Computed values

Compound  Symmetry  System  Functional  Remark  Result
Sc2Ge  P4/nmm  -  optB88-vdW  -  electronic density of states near the Fermi level (within about 0.4 eV) 0.909 states/eV per atom
monoclinic ordered CdS$_{0.2}$Te$_{0.8}$  Cm  Se$_\text{Te}$ defect (site 2 of 4), 1 out of 12  r²SCAN+D4  -  calculated maximum bandgap in the neighbourhood of the Fermi energy 0.713 eV; calculated highest occupied to lowest unoccupied eigenvalue gap 0.713 eV
orthorhombic Hf$_{4}$GaC$_{2}$Te  Amm2  -  r²SCAN  -  cell volume per atom 17 Å³ per atom
Zn2SnSiN4  I-4  Bi substituting for Sn, 1 in 5  BLYP  doubtful: it includes the strain energy of another functional's geometry  substitutional energy 2.4 eV
tetragonal ScHfIr$_{2}$ (110) surface  P4/mmm  8.8 Å thick film  HSE  -  calculated band gap 0.0 eV
Rh2NiGa3  P4/mmm  (101) surface, 11.3 Å film  SG4  -  work function φ 4.0 eV
triclinic Mg2CuTeO6  #1  neutral missing O atom (site 5 of 6), 30 atoms/cell  r²SCAN-L  -  M$_{tot}$ per cell 3 Bohr magnetons; largest atomic spin magnetic moment 0.651 Bohr magnetons
tetragonal Ag$_{2}$MnSiS$_{4}$  I$\bar{4}$2m  -  WC  -  net magnetic moment μ 0.6 μB/atom
IrAsTe  Pca21  (010) surface, 6.2 Å film  HSE  -  electron affinity 4.1 eV
monoclinic Ni$_{4}$Cu  C2/m  -  HSE  doubtful: the cell isn't fully relaxed  calculated band gap 0.0 eV
rhombohedral Cr$_{2}$RhN (11$\bar{2}$0) surface  R3m  5.4 Å thick film  HSE  doubtful  electronic density of states near the Fermi level (within about 0.2 eV) 0.317 states/eV per atom
orthorhombic Ag$_{2}$CdGeSe$_{2}$Te$_{2}$ (110) surface  Fmm2  9.2 Å thick film  LDA  -  electron affinity 4.5 eV